First-principles data

DFT (PBE) predicts that EuBaCs₂Cl₆ in P2₁/c, monoclinic has a largest atomic magnetic moment of 6.84 Bohr magnetons, a net magnetization of 0.21 T and an energy advantage of parallel spin alignment over the best alternative arrangement of 0.0 meV per magnetic atom.